MnNiGe (Pnma), (0 0 1) face, 7.0-Å-thick slab
functional: HSE06 hybrid DFT
total magnetic moment per atom: 1.3 Bohr magnetons per atom

MoNiAs (P-62m), lead replacing arsenic (3-fold site), 1 of 9 replaced
functional: DFT-LDA
remark: doubtful: it includes the strain energy of another functional's geometry
energy of substitution: 2.9 eV

Ti2Ga (I4/mmm), tungsten replacing titanium, 1 of 18 replaced
functional: r2SCAN meta-GGA
energy of substitution: 0.9 eV

Hf2TiO6 (P42/mnm), (0 0 1) face, 14.0-Å-thick slab
functional: GGA-PBEsol
theoretical band gap E_g: 2.6 eV

TiPtAuCu (I-4m2)
functional: r²SCAN+SOC
remark: doubtful: it includes the strain energy of another functional's geometry
heat of formation: -0.5 eV/atom

A15 V3Al, ruthenium replacing aluminum, 1 of 8 replaced
functional: r2SCAN meta-GGA
energy of substitution: -0.7 eV

RhPt5, (100)-oriented slab, ~10 Å thick, outermost Pt replaced by Pd
functional: r2SCAN meta-GGA
DOS near E_F (about ±0.2 eV): 1.740 states/eV per atom

FrNa2LiCu2P2 (C2/m)
functional: PET-MAD-S 1.6 (machine-learned potential)
Debye temperature from elastic constants: 226.6 K

Ca4InSb (P4/mmm), neutral antimony-on-calcium antisite defect, 24-atom host supercell, chemical potentials taken from the elemental phases
functional: HSE06 hybrid DFT
remark: doubtful: it includes the strain energy of another functional's geometry
ΔE_f: 0.5 eV

Sn3ZnO4 (Amm2), gallium replacing zinc (site 1 of 2), 1 of 4 replaced
functional: DD-r²SCANH
theoretical width of the largest electronic gap close to E_F: 1.308 eV
theoretical energy of the lowest unoccupied state relative to the highest occupied state: 1.308 eV
M_tot per cell: 1 μ_B
largest on-site spin moment: 0.312 μ_B

ordered In0.6Ga0.4As0.4Sb0.6 (R3m), (11-20) face, 4.4-Å-thick slab
functional: HISS
theoretical band gap E_g: 2.0 eV

ScHfAg (Pnma), (1 0 0) face, 9.5-Å-thick slab
functional: HSE06 hybrid DFT
work function Φ: 3.5 eV

Hf6PtIn2 (P-62m), neutral hafnium vacancy (14-fold site), supercell size: 27 atoms
functional: r2SCAN meta-GGA
largest displacement of a host atom: 0.179 angstrom

TiRu6Al5 (Cmmm), (0 1 0) face, 19.0-Å-thick slab
functional: GGA-PBEsol
work function Φ: 4.8 eV

TaPd3 (P63/mmc), (0001) face, 11.5-Å-thick slab
functional: r2SCAN meta-GGA
mean nearest-neighbour distance: 2.687 angstrom
slab thickness between the outermost nuclei: 9.273 angstrom
smallest interatomic separation: 2.649 angstrom

CsTiO6I (P312)
functional: GGA-PBEsol
remark: doubtful
harmonic mean of the directional hole effective masses: 1.821 m_0